r2SCAN's bands fitted to HSE06's (with spin-orbit coupling) run on Ba2CeCd2As4 (space group R-3m, rhombohedral), temperature: 600, bands: hse06, carriers: holes, doping: 19 finished: bandgap of the input band structure (HSE06 with SOC) = 0.76 eV
r2SCAN's bands fitted to HSE06's (with spin-orbit coupling) run on LaCo4Sn3Sb9 (space group R3, rhombohedral) finished: bandgap of the input band structure (HSE06 with SOC) = 0.39 eV
r2SCAN's bands fitted to HSE06's (with spin-orbit coupling) run on schafarzikite-type zinc antimonite, temperature: 900, bands: hse06, carriers: electrons, doping: 19 finished: bandgap of the input band structure (HSE06 with SOC) = 3.61 eV
r2SCAN's bands fitted to HSE06's (with spin-orbit coupling) run on InSbTe (space group Pnma, orthorhombic), temperature: 600, bands: hse06, carriers: electrons, doping: 19 finished: bandgap of the input band structure (HSE06 with SOC) = 0.67 eV
r2SCAN's bands fitted to HSE06's (with spin-orbit coupling) run on Ti3Nb3SbTe13 (space group R3m, rhombohedral), temperature: 600, bands: hse06, carriers: holes, doping: 21 finished: bandgap of the input band structure (HSE06 with SOC) = 0.86 eV
r2SCAN's bands fitted to HSE06's (with spin-orbit coupling) run on LiZr3Co3SnBi2 (space group P3m1, trigonal), temperature: 900, bands: hse06, carriers: holes, doping: 19 finished: bandgap of the input band structure (HSE06 with SOC) = 1.22 eV
r2SCAN's bands fitted to HSE06's (with spin-orbit coupling) run on LiInSb4 (space group F222, orthorhombic), temperature: 600, bands: hse06, carriers: electrons, doping: 19 finished: bandgap of the input band structure (HSE06 with SOC) = 1.17 eV
r2SCAN's bands fitted to HSE06's (with spin-orbit coupling) run on SrCuP3 (space group P212121, orthorhombic), temperature: 600, bands: hse06, carriers: holes, doping: 19 finished: bandgap of the input band structure (HSE06 with SOC) = 1.34 eV
r2SCAN's bands fitted to HSE06's (with spin-orbit coupling) run on YCuZnAs2 (space group P3m1), temperature: 900, bands: hse06, carriers: electrons, doping: 19 finished: bandgap of the input band structure (HSE06 with SOC) = 0.38 eV
r2SCAN's bands fitted to HSE06's (with spin-orbit coupling) run on Na5SrNbP4 (space group Cmc21, orthorhombic), temperature: 900, bands: hse06, carriers: holes, doping: 19 finished: bandgap of the input band structure (HSE06 with SOC) = 2.13 eV
r2SCAN's bands fitted to HSE06's (with spin-orbit coupling) run on CuAuWTe4 (space group Ama2, orthorhombic) finished: bandgap of the input band structure (HSE06 with SOC) = 0.90 eV
r2SCAN's bands fitted to HSE06's (with spin-orbit coupling) run on AgCuAl2Se4 (space group I-42m, tetragonal) finished: bandgap of the input band structure (HSE06 with SOC) = 1.70 eV
r2SCAN's bands fitted to HSE06's (with spin-orbit coupling) run on Na2AuP (space group C2/c, monoclinic) finished: bandgap of the input band structure (HSE06 with SOC) = 0.98 eV
r2SCAN's bands fitted to HSE06's (with spin-orbit coupling) run on HgIn2Te4 (space group P-42c, tetragonal), temperature: 600, bands: hse06, carriers: holes, doping: 19 finished: bandgap of the input band structure (HSE06 with SOC) = 1.17 eV
r2SCAN's bands fitted to HSE06's (with spin-orbit coupling) run on La3InPo6 (space group Cmc21, orthorhombic), temperature: 900, bands: hse06, carriers: holes, doping: 19 finished: bandgap of the input band structure (HSE06 with SOC) = 0.54 eV
r2SCAN's bands fitted to HSE06's (with spin-orbit coupling) run on La3Au3Bi2Sb2 (space group I213, cubic), temperature: 900, bands: hse06, carriers: holes, doping: 19 finished: bandgap of the input band structure (HSE06 with SOC) = 0.57 eV